First-principles data

Calculations on O7 Sc5 (C2/m) with r²SCAN yield a shear modulus G of 89 GPa and an elastic modulus of 224 GPa.
Calculations on La4CoIn (F-43m) with LDA yield a shear modulus G of 15 GPa and an elastic modulus of 41 GPa.
With HSE06 with spin-orbit coupling where it matters, over all directions, we obtain for O11 Sb2 Zr4 (C2/c) an electron effective mass m* of 1.03 mₑ.
Calculations on Ir1 La6 O12 (R-3) with r²SCAN yield a theoretical density of 6.64 g/cm³, a formation energy with respect to competing phases of -12 meV per atom and an E_coh of 6.54 eV atom⁻¹.